[r2SCAN meta-GGA] LiIn2Ga4 in Fmmm, (100) surface: γ_surf = 0.59 J/m^2
[r2SCAN meta-GGA] Ti₂PoO₆(1 0 0) slab in Pbcn, no. 60: γ_surf = 0.96 J/m^2
[r2SCAN meta-GGA] orthorhombic praseodymium scandate(1 4 0) slab: γ_surf = 1.54 J/m^2
[DFT (PBEsol)] Y₃SiSe₂(0 0 1) slab in I4/mmm, no. 139: γ_surf = 0.48 J/m^2